bilayer of H-WSeTe (Se-W-Te from the bottom) in AbA CbC stacking, atomic planes listed from the bottom, A/B/C for anions and a/b/c for cations by HSE06-D3(BJ) on r2SCAN+rVV10 geometries (remark: not checked against measurements; sensitive to the layer spacing, which this method didn't relax) => total energy referenced to the AbA BaB-stacked structure 52.49 meV per unit cell
antiparallel bilayer of H-WTe2 midway between AbA BaB and AbA CbC stacking, atomic planes listed from the bottom, A/B/C for anions and a/b/c for cations by DFT-LDA (remark: not checked against measurements) => total energy referenced to the AbA BaB-stacked structure 54.68 meV per unit cell, interlayer spacing d (between the facing atomic planes) 3.571 Å